{"compound": "La4Sb2O9", "space_group": "P1", "method": "r²SCANh", "net moment [μB/atom]": 0.00}
{"compound": "La3BiO", "space_group": "Pm-3m", "method": "r²SCAN+rVV10", "net moment [μB/atom]": 0.00}
{"compound": "NbCuSi2", "space_group": "P4/nmm", "method": "DFT (r2SCAN)", "net moment [μB/atom]": 0.00}
{"compound": "Mn3Fe4(PO4)6", "space_group": "P-1", "method": "r²SCAN+U", "net moment [μB/atom]": 0.00}
{"compound": "Gd3Y5O12", "space_group": "P1", "method": "DFT (r2SCAN)", "remark": "the magnetic order is undecided", "net moment [μB/atom]": 0.35}
{"compound": "cristobalite-like boron phosphate", "method": "rev-vdW-DF2", "net moment [μB/atom]": 0.00}
{"compound": "Co5Os3", "space_group": "Cmmm", "method": "DFT (r2SCAN)", "net moment [μB/atom]": 1.00}
{"compound": "Na2Ba2In", "space_group": "P4/mbm", "method": "DFT (r2SCAN)", "net moment [μB/atom]": 0.00}